First-principles data

1. the aqueous equilibrium [Cu(C10H13N2O8)(H2O)]²⁻ ⇌ [Cu(C10H12N2O8)(H2O)]³⁻ + H⁺, ligand, in any protonation state: ethylenediaminetetraacetate: ωB97M-V/C-PCM//B3LYP-D4 with no outer waters and a literature proton hydration energy (remark: the same calculation in ωB97M-V/SMD missed its lab check) pKa (25 °C) 10.4
2. ionization of [Cr(C2H4NO2)(H2O)4]²⁺ in water to H⁺ and the conjugate base [Cr(C2H4NO2)(OH)(H2O)3]⁺, ligand, in any protonation state: glycinate: PBE0-D3(BJ)/SMD//B3LYP-D4 with no outer waters and a literature proton hydration energy (remark: the same calculation in ωB97M-V/SMD missed its lab check; the method's mean absolute error on like measurements is 4.1 log units) pKa (25 °C) 2.1
3. the aqueous equilibrium [Zr(C4H3O6)(OH)(H2O)3] ⇌ [Zr(C4H3O6)(OH)2(H2O)2]⁻ + H⁺, ligand, in any protonation state: L-tartrate: LC-ωPBE-D3(BJ)/SMD//B3LYP-D4 with no outer waters and a literature proton hydration energy (remark: the same calculation in ωB97M-V/SMD missed its lab check; the method's mean absolute error on like measurements is 4.1 log units) pKa (25 °C) 8.3
4. acid dissociation [Ti(C2H4NO2)2(OH)2] ⇌ [TiO(C2H4NO2)2(OH)]⁻ + H⁺ in water, ligand, in any protonation state: glycinate: r²SCAN-D4/SMD//B3LYP-D4 with 12 explicit outer waters (remark: the same calculation in ωB97M-V/SMD missed its lab check; the method's mean absolute error on like measurements is 2.6 log units) pKa (25 °C) 3.0
5. aqueous reaction [Au(C2H7NO)(H2O)3]3+ ⇄ [Au(C2H6NO)(H2O)2]2+ + H2O + H+, ligand, in any protonation state: ethanolamine: PBE0-D3(BJ)/SMD//B3LYP-D4 with 12 explicit outer waters (remark: the same calculation in ωB97M-V/SMD missed its lab check; the method's mean absolute error on like measurements is 2.2 log units) pKa (25 °C) -6.4
6. acid dissociation [Cd(C2HO4)(H2O)5]⁺(aq) ⇌ [Cd(C2O4)(H2O)4](aq) + H2O + H⁺(aq), ligand, in any protonation state: oxalate: ωB97M-V/SMD//B3LYP-D4 with no outer waters and a literature proton hydration energy (remark: this method missed its lab check; the method's mean absolute error on like measurements is 4.1 log units) pKa (25 °C) -1.1, standard Gibbs free energy of reaction at 25 °C -6.3 kJ mol⁻¹
7. loss of H⁺ and H2O from aqueous [As(C6H4O2)(OH)4]⁻ to give [AsO3(C6H5O2)]²⁻, ligand, in any protonation state: catecholate: PBE0-D3(BJ)/SMD//B3LYP-D4 with 12 explicit outer waters (remark: the same calculation in ωB97M-V/SMD missed its lab check; the method's mean absolute error on like measurements is 2.2 log units) pKa (25 °C) 6.0
8. aqueous reaction of [Ga(C10H12N2O8)]⁻ with H2O to give [Ga(C10H12N2O8)(OH)]²⁻ and H⁺, ligand, in any protonation state: ethylenediaminetetraacetate: ωB97M-V/C-PCM//B3LYP-D4 with no outer waters and a literature proton hydration energy (remark: the same calculation in ωB97M-V/SMD missed its lab check) pKa (25 °C) 13.5
9. ionization of [Ti(C6H5O2)(OH)(H2O)4]²⁺ in water to H⁺ and the conjugate base [Ti(C6H4O2)(OH)(H2O)4]⁺, ligand, in any protonation state: catecholate: ωB97M-V/C-PCM//B3LYP-D4 with no outer waters and a literature proton hydration energy (remark: the same calculation in ωB97M-V/SMD missed its lab check) pKa (25 °C) -11.4
10. ionization of [Co(C4H5O6)(H2O)4]²⁺ in water to H⁺ and the conjugate base [Co(C4H4O6)(H2O)4]⁺, ligand, in any protonation state: L-tartrate: ωB97M-V/SMD//B3LYP-D4 with no outer waters and a literature proton hydration energy (remark: this method missed its lab check; the method's mean absolute error on like measurements is 4.1 log units) pKa (25 °C) -9.2, standard Gibbs free energy of reaction at 25 °C -52.7 kJ mol⁻¹
11. the aqueous equilibrium [Y(H2PO4)(H2O)7]²⁺ + H2O ⇌ [Y(HPO4)(H2O)8]⁺ + H⁺, ligand, in any protonation state: phosphate: ωB97M-V/C-PCM//B3LYP-D4 with no outer waters and a literature proton hydration energy (remark: the same calculation in ωB97M-V/SMD missed its lab check) pKa (25 °C) 1.5
12. formation of [Hg(C2H3N3)(OH)(H2O)2]⁺(aq) from [Hg(C2H3N3)(H2O)5]²⁺(aq) with release of H⁺ and 2 H2O into solution, ligand, in any protonation state: 1,2,4-triazole: PBE0-D3(BJ)/SMD//B3LYP-D4 with 12 explicit outer waters (remark: the same calculation in ωB97M-V/SMD missed its lab check; the method's mean absolute error on like measurements is 2.2 log units) pKa (25 °C) 0.0
13. the aqueous equilibrium [Fe(C4H5O6)(H2O)4]⁺ ⇌ [Fe(C4H4O6)(H2O)3] + H2O + H⁺, ligand, in any protonation state: L-tartrate: PBE0-D3(BJ)/SMD//B3LYP-D4 with no outer waters and a literature proton hydration energy (remark: the same calculation in ωB97M-V/SMD missed its lab check; the method's mean absolute error on like measurements is 4.1 log units) pKa (25 °C) 1.5
14. conversion of aqueous [Ca(C6H5O2)(H2O)5]⁺ and H2O into [Ca(C6H4O2)(H2O)6] and H⁺, ligand, in any protonation state: catecholate: r²SCAN-D4/SMD//B3LYP-D4 with no outer waters and a literature proton hydration energy (remark: the same calculation in ωB97M-V/SMD missed its lab check; the method's mean absolute error on like measurements is 4.0 log units) pKa (25 °C) 11.8
15. aqueous-phase dissociation according to [Pb(C5H7O2)(H2O)3]⁺ ⇄ H⁺ + [Pb(C5H7O2)(OH)] + 2 H2O, ligand, in any protonation state: acetylacetonate: r²SCAN-D4/SMD//B3LYP-D4 with no outer waters and a literature proton hydration energy (remark: the same calculation in ωB97M-V/SMD missed its lab check; the method's mean absolute error on like measurements is 4.0 log units) pKa (25 °C) 7.5
16. the aqueous equilibrium [Mg(SO4)(H2O)5] ⇌ [Mg(SO4)(OH)(H2O)4]⁻ + H⁺, ligand, in any protonation state: sulfate: LC-ωPBE-D3(BJ)/SMD//B3LYP-D4 with no outer waters and a literature proton hydration energy (remark: the same calculation in ωB97M-V/SMD missed its lab check; the method's mean absolute error on like measurements is 4.1 log units) pKa (25 °C) 16.2
17. the aqueous equilibrium [Pb(CH2N5)(H2O)4]⁺ ⇌ [Pb(CH2N5)(OH)(H2O)3] + H⁺, ligand, in any protonation state: 5-aminotetrazolate: LC-ωPBE-D3(BJ)/SMD//B3LYP-D4 with no outer waters and a literature proton hydration energy (remark: the same calculation in ωB97M-V/SMD missed its lab check; the method's mean absolute error on like measurements is 4.1 log units) pKa (25 °C) 10.7
18. loss of H⁺ and H2O from aqueous [Ag(C3H2O4)(H2O)2]⁻ to give [Ag(C3H2O4)(OH)]²⁻, ligand, in any protonation state: malonate: LC-ωPBE-D3(BJ)/SMD//B3LYP-D4 with no outer waters and a literature proton hydration energy (remark: the same calculation in ωB97M-V/SMD missed its lab check; the method's mean absolute error on like measurements is 4.1 log units) pKa (25 °C) 13.0